Within PBEsol, Bi3SbNb4O16 (P1) (remark: doubtful: the cell isn't fully relaxed) is found to have a shear modulus (Hill average) of 47.66 GPa, a Young's modulus (Hill average) of 120.5 GPa, a highest zone-centre vibration of the computed cell of 868.5 cm⁻¹, an energy of mixing from BiNbO4 and SbNbO4 in the P-1 structure of -1.115 meV/atom, a Poisson's ratio (Hill average) of 0.264 and a longitudinal speed of sound in a polycrystal of 4.589 km/s. ordered Ge0.25Si0.75 (Fmm2) was studied in r2SCAN, where its shear modulus (Hill average) equals 50.26 GPa, its Young's modulus (Hill average) equals 125.5 GPa, its Poisson's ratio (Hill average) equals 0.249, its Vickers hardness (empirical estimate) equals 7.590 GPa and its longitudinal speed of sound in a polycrystal equals 7.102 km/s. ZnInGaS4 (I-4) was studied in MACE-MPA-0 (machine-learned potential), where its shear modulus (Hill average) equals 23.57 GPa, its Young's modulus (Hill average) equals 59.76 GPa, its elastic constant C11 equals 59.51 GPa, its elastic constant C12 equals 36.42 GPa, its elastic constant C13 equals 31.39 GPa and its elastic constant C33 equals 68.90 GPa. Al2Se5 (I4/m) was studied in PET-OMAD-S (machine-learned potential), where its shear modulus (Hill average) equals 24.84 GPa, its Young's modulus (Hill average) equals 55.93 GPa, its elastic constant C11 equals 54.66 GPa, its elastic constant C12 equals -4.11 GPa, its elastic constant C13 equals 11.45 GPa and its elastic constant C33 equals 92.37 GPa.